DFT results

r2SCAN+rVV10 run on RuCp2 adsorbed on bare α-MoO3(010), coverage 0.77 per nm², intact (remark: the gap nearly closes, so it's sensitive to the cell and method) finished: shortest non-bonded adsorbate Ru to surface O distance = 3.60 Å, largest change in d(Ru–C) from the free to the adsorbed molecule = 0.012 Å
r2SCAN+rVV10 run on RuO4 adsorbed on the α-quartz SiO2 (0001) surface (9.7 geminal silanols nm⁻²), non-dissociative adsorption, θ = 0.70 nm⁻² finished: shortest non-bonded adsorbate Ru to surface O distance = 3.11 Å, largest change in d(Ru–O) from the free to the adsorbed molecule = 0.008 Å